Calculated properties

Calculations on RbFe2AuCl8 (P-1) with r²SCAN+U+rVV10 yield an energy separation to the next valence band of the same spin of 0.05 eV. With r²SCAN+rVV10, we obtain for Pm2CeCs3S6 (C2/m, #12) an energy separation to the next valence band of the same spin of 1.97 eV and an energy separation between the spin-up and spin-down valence-band maxima of 1.94 eV. With r²SCAN+U, we obtain for ULi4F8 (Pnma, #62) an energy separation to the next valence band of the same spin of 0.00 eV. With r2SCAN, we obtain for AgCaF6 (P-1, #2) an energy separation to the next valence band of the same spin of 0.92 eV.